monoclinic Ca₂Cu₂Sn(010) surface (#15), 5.6 Å film by DFT (r2SCAN) -> WF 2.6 eV
tetragonal ordered Ta₀.₈Nb₀.₂W(110) surface (#123), 9.1 Å film by r2SCAN+SOC -> WF 4.8 eV
Sc2Cu2Zn3 (C2/m), (100) surface, 8.3 Å film by DFT (LDA) -> WF 3.2 eV
orthorhombic AgIn₂Ni(010) surface (#44), 6.5 Å film by hybrid DFT (HSE06) (remark: doubtful: the cell's symmetry or starting geometry may have kept it from a lower structure) -> WF 4.2 eV
tetragonal Hf₅Te₄(101) surface (#87), 7.0 Å film by hybrid DFT (HSE06) -> WF 3.8 eV
orthorhombic ReS₄W (#59), sheet, 3 layers by vdW-DF-cx -> WF 4.3 eV
hexagonal Au₂InLa(101̄0) surface (#194), 12.5 Å film by r2SCAN+D4+SOC -> WF 3.4 eV
tetragonal MnTi₂V₂(110) surface (#139), 4.3 Å film by r2SCAN+rVV10 (remark: doubtful) -> WF 4.5 eV
Au6Ag5Sn (C2/m), (010) surface, 8.7 Å film by vdW-DF-C09 -> WF 4.4 eV
MnSe₄Sn, neutral missing Se atom (next to 1 Mn and 2 Sn) in a sheet, 36-atom cell by hybrid DFT (HSE06) (remark: doubtful) -> WF 5.2 eV
tetragonal Ag₄Zn₅(100) surface (#139), 16.5 Å film by DFT (r2SCAN) -> WF 4.2 eV
tetragonal BiMg₈(001) surface (#139), 8.9 Å film by HSEsol+SOC -> WF 3.8 eV
orthorhombic vanadium dioxide(100) surface (#63), 8.4 Å film by DFT (r2SCAN) -> WF 5.4 eV [experiment: VO2 (P21/c): work function = 4.81 eV]
tetragonal Au₄HfV(101) surface (#123), 9.6 Å film by DFT (r2SCAN) -> WF 4.8 eV
In3Ga2Te5 (I4/mmm), (110) surface, 12.1 Å film by DFT (r2SCAN) -> WF 4.5 eV
tetragonal Ca₅GaZn₄(101) surface (#123), 10.6 Å film by r2SCAN+SOC -> WF 3.1 eV